interstitial O at the coincidence interface of B20 CoSi(001) with Ti(0001), one solute atom per 1.15 nm², matched at 6:15 surface cells, rotated by 0°, Ti strained by 3.4% and -0.5%; RPBE (remark: the same calculation in r2SCAN missed its lab check; an idealized interface, with no sites tried inside the Ti; the partner has distorted; the interface was relaxed in a higher electronic state; the conductor would break within itself first); Rice-Wang change in the work of separation per solute atom (negative if embrittling) (solute on the Ti fracture surface) -1.30 eV
Co at the coincidence interface of Rh(111) with Ti-terminated TiN(111), one solute atom per 1.00 nm², matched at 16:13 surface cells, rotated by 13.9°, TiN strained by -0.4% and -0.4%; DFT-r2SCAN (remark: this method missed its lab check; an idealized interface, with no sites tried inside the TiN; the conductor would break within itself first); Rice-Wang change in the work of separation per solute atom (negative if embrittling) (solute on the Rh fracture surface) -0.21 eV; change in the work of separation per area (solute on the Rh fracture surface) -0.03 J/m²
Cl substituting for Co at the B20 CoSi(001)/Ti-terminated TiN(111) coincidence interface, one solute atom per 1.15 nm², with TiN strained 1.5% and -2.4% to fit a 6:15 surface-cell match at 0° rotation; RPBE (remark: the same calculation in r2SCAN missed its lab check; an idealized interface, with no sites tried inside the TiN; the interface was relaxed in a higher electronic state; the conductor would break within itself first); Rice-Wang change in the work of separation per solute atom (negative if embrittling) (solute on the CoSi fracture surface) -3.76 eV
C at the bcc Mo Σ9 (221)[11̄0] symmetric tilt GB, 1 solute atom per 0.89 nm²; RPBE (remark: only its sign in r2SCAN was checked against measurements); Rice-Wang change in the work of separation per solute atom (negative if embrittling) (solute at its most stable site on either fracture surface) 0.50 eV
zinc at the commensurate interface between Cu(111) and the Ta-terminated (0001) surface of trigonal Ta₂N, one solute atom per 0.72 nm², with Ta₂N strained -1.2% and -1.2% to fit a 13:9 surface-cell match at 13.9° rotation; RPBE (remark: the same calculation in r2SCAN missed its lab check; an idealized interface, with no sites tried inside the Ta2N; the conductor would break within itself first); Rice-Wang change in the work of separation per solute atom (negative if embrittling) (solute on the Cu fracture surface) -0.12 eV
Th at the Ir(111)/Ti(0001) coincidence interface, 1.02 nm² of interface per solute atom, supercell with 16:13 surface cells, rotation angle 13.9°, in-plane strains in Ti of 2.7% and 2.7%; DFT-PBEsol (remark: the same calculation in r2SCAN missed its lab check; an idealized interface, with no sites tried inside the Ti; the interface's composition is only metastable; a lower structure may exist; the conductor would break within itself first); Rice-Wang change in the work of separation per solute atom (negative if embrittling) (solute on the Ti fracture surface) 0.29 eV
Cu at the Ir(111)/TiN(111) coincidence interface with Ti-terminated TiN, one solute atom per 1.02 nm², with TiN strained 0.8% and 0.8% to fit a 16:13 surface-cell match at 13.9° rotation; DFT-PBEsol (remark: the same calculation in r2SCAN missed its lab check; an idealized interface, with no sites tried inside the TiN; the conductor would break within itself first); Rice-Wang change in the work of separation per solute atom (negative if embrittling) (solute on the Ir fracture surface) -0.23 eV
O_i at the (111) twin boundary in MnP-type NiSi, 1 solute atom per 1.14 nm²; RPBE (remark: not checked against measurements; the cut leaves faces that lie above the crystal's plain ones); Rice-Wang change in the work of separation per solute atom (negative if embrittling) (solute at its most stable site on either fracture surface) -1.84 eV
Ta-doped (101̄3)[12̄10] symmetric tilt GB in hcp Ru, 1 solute atom per 0.67 nm²; DFT-r2SCAN (remark: only its sign was checked against measurements; the host has moments that may be an artifact); Rice-Wang change in the work of separation per solute atom (negative if embrittling) (solute left where the cleavage finds it) 0.38 eV; change in the work of separation per area (solute left where the cleavage finds it) 0.09 J/m²
Co at the Mo(110)/TiN(111) coincidence interface with Ti-terminated TiN, one solute atom per 0.98 nm², with TiN strained 0.2% and -2.7% to fit a 14:13 surface-cell match at 0.8° rotation; DFT-PBEsol (remark: the same calculation in r2SCAN missed its lab check; an idealized interface, with no sites tried inside the TiN); Rice-Wang change in the work of separation per solute atom (negative if embrittling) (solute on the Mo fracture surface) -0.22 eV
interstitial H at the Σ9 (221)[11̄0] STGB in NiAl (CsCl type), 1 solute atom per 0.74 nm²; DFT-r2SCAN (remark: not checked against measurements; the cut leaves faces that lie above the crystal's plain ones); Rice-Wang change in the work of separation per solute atom (negative if embrittling) (solute at its most stable site on either fracture surface) -0.93 eV; change in the work of separation per area (solute at its most stable site on either fracture surface) -0.20 J/m²; free-surface segregation energy from an interstitial site in bulk NiAl (negative if bound) (solute at its most stable site on either fracture surface) -1.50 eV
S-for-Ni substitution at the Σ5 (210)[001] STGB of fluorite NiSi₂, 1 solute atom per 1.30 nm²; RPBE (remark: not checked against measurements; the cut leaves faces that lie above the crystal's plain ones); Rice-Wang change in the work of separation per solute atom (negative if embrittling) (solute left where the cleavage finds it) -1.36 eV